DFT results

With DD-PBE0 on HSE06 geometries, we obtain for a N_Ga center in gallium nitride (charge -2, spin 1, about C1 symmetry, nucleus: Ga with 4 N at 1.91 to 1.94 Å, 2.72 Å from the atom with the most spin) (remark: the state is in doubt; the ground state is unsure) an e²qQ/h for ⁶⁹Ga of 22.9 MHz and a N↑ − N↓ in the atom's Voronoi cell of 0.050 electrons. With HSE06, we obtain for the Cl_O-Zn_Ga associate in β-gallium oxide (charge +1, spin 1/2, on the Ga site with 4 O at a mean 1.84 Å and the O site with 3 Ga at a mean 1.91 Å, about C1 symmetry, nucleus: Ga with 4 O at 1.82 to 1.90 Å, 1.9 Å from the atom with the most spin) an e²qQ/h for ⁶⁹Ga of 29.3 MHz, a quadrupolar asymmetry parameter ηQ of 0.80, a N↑ − N↓ in the atom's Voronoi cell of -0.004 electrons, a s-orbital spin population in the atom's PAW sphere of -0.003 electrons, an atomic p spin population ρp (PAW sphere) of -0.007 electrons and an atomic d spin population ρd (PAW sphere) of 0.003 electrons.